Calculated properties

[r²SCAN on r²SCAN+rVV10 geometries] OSG network (SiCOH) of composition Si₃₂C₁₆O₄₈H₃₂ whose bridging units are 25% CH₂, reaction Si-C + HBr → Si-Br + H-C of one molecule with one Si-C bond, for one 1.87 Å Si–C bond selected for low transition-state energy, attacked Si coordinated by 2 O and 2 C, leaving C by 2 H and 2 Si, at 108°, 108° and 120° to the breaking bond (remark: barely checked against measurements; the glass is a bond-switching model; probably about 0.2 eV too low, to judge by coupled cluster on molecules): transition-state energy (relative to the free gas and the empty glass) = 1.26 eV, activation barrier (from the molecule's lowest state beside the bond) = 1.15 eV
[PBE0-D3(BJ) on r²SCAN+rVV10 geometries] amorphous SrTiO3, reaction Sr-O + NH3 → Sr-NH2 + H-O of one molecule with one Sr-O bond, at one 2.54 Å bond picked for a low transition state, with the attacked Sr bonded to 6 O, and the leaving O to 1 Ti and 3 Sr at angles of 98°, 109° and 133° to the bond (remark: barely checked against measurements; a learned potential made the glass; other bonds change too; probably about 0.2 eV too low, to judge by coupled cluster on molecules; the search is unsure in glasses with a metal; the attacked bond doesn't fully break): transition-state energy (relative to the free gas and the empty glass) = 0.17 eV, activation barrier (from the molecule's lowest state beside the bond) = 0.53 eV
[PBE0-D3(BJ) on r²SCAN+rVV10 geometries] borosilicate glass with four B to 15 Si (modelled as Si30B8O72), reaction Si-O + H2 → Si-H + H-O of one molecule with one Si-O bond, at one 1.62 Å bond picked for a low transition state, with the attacked Si bonded to 4 O, and the leaving O to 1 B and 1 Si at an angle of 136° to the bond (remark: barely checked against measurements; the glass is a bond-switching model; probably about 0.2 eV too low, to judge by coupled cluster on molecules): transition-state energy (relative to the free gas and the empty glass) = 2.24 eV, activation barrier (from the molecule's lowest state beside the bond) = 2.38 eV
[r²SCAN+rVV10] α-cristobalite SiO2(101) with 4.9 single silanols per nm², etch step (*O)SiF3 + HCl(g) + H2O(g) → *OH + H2O(g) + SiClF3(g) (HCl breaking the last Si-O back bond, with H2O as the proton's relay; once the site has reacted with 2 HF), 1.63 nm² cell (remark: this method missed its lab check on barriers; a higher saddle may lie on the way; the saddle covers only a later part of the step; the saddle may be that of another motion): transition-state energy (relative to the separated reactants) = -0.09 eV
[rev-vdW-DF2 on r²SCAN+rVV10 geometries] amorphous Si₄₀O₄₀N₁₈C₁₀H₁₄ cell representing SiOCN with 11 at.% H, reaction Si-O + HBr → Si-Br + H-O of one molecule with one Si-O bond, breaking one 1.63 Å bond, chosen for its low saddle-point energy, between an attacked Si with 4 O ligands and a leaving O linking 2 Si at an angle of 156° (remark: barely checked against measurements; the glass is a bond-switching model; probably about 0.2 eV too low, to judge by coupled cluster on molecules): transition-state energy (relative to the free gas and the empty glass) = 0.44 eV, activation barrier (from the molecule's lowest state beside the bond) = 1.04 eV
[HSE06-D3(BJ)//r²SCAN+rVV10] clean InN(0001)-(2×2) with In adatoms, reaction B(C2H5)3(g) → B(C2H5)2* + C2H5* (dissociative adsorption; B(C2H5)2 goes to the In adatom and C2H5 to the In rest atom) at an adatom and the nearest rest atom (bare In and bare In), surface cell area 1.30 nm² (remark: r2SCAN+rVV10 missed its lab check on barriers; the path was followed in a higher electronic state): transition-state energy (relative to the separated reactants) = 0.18 eV, reverse barrier = 0.35 eV
[r²SCAN on r²SCAN+rVV10 geometries] amorphous hydrogenated silicon carbide (a-SiC:H) containing 42 at.% hydrogen (Si₄₀C₄₄H₆₀ model), reaction Si-C + HBr → Si-Br + H-C of one molecule with one Si-C bond, attack at Si in 4-fold C coordination, breaking a typical 1.92 Å bond to C, which has 2 H and 2 Si nearest neighbors and bond angles of 103°, 109° and 120° with that bond (remark: barely checked against measurements; the glass is a bond-switching model; other bonds change too; probably about 0.2 eV too low, to judge by coupled cluster on molecules; the highest of 2 saddles; a higher saddle may lie on the way): transition-state energy (relative to the free gas and the empty glass) = 3.80 eV, activation barrier (from the molecule's lowest state beside the bond) = 0.31 eV